1. wurtzite AlN [P63mc], B on Al's site next to a vacancy of N, charge +2, spin 1/2, about Cs symmetry, nucleus: Al with 3 N at 1.84 to 1.85 Å, with the most spin, mean of 2 alike: PBEsol on HSE06 geometries aluminum-27 nuclear quadrupole coupling eQV_zz/h 20.4 MHz, net unpaired spin inside the atomic Voronoi polyhedron 0.241 electrons
2. alpha-Al2O3 [R-3c, no. 167], interstitial Co atom (Co_i), charge +1, spin 1, about S6 symmetry, nucleus: Al with 6 O at 1.84 to 2.01 Å and 1 Co at 2.18 Å, 2.18 Å from the atom with the most spin, mean of 2 alike: DD-PBE0 on HSE06 geometries aluminum-27 nuclear quadrupole coupling eQV_zz/h -5.22 MHz, net unpaired spin inside the atomic Voronoi polyhedron -0.013 electrons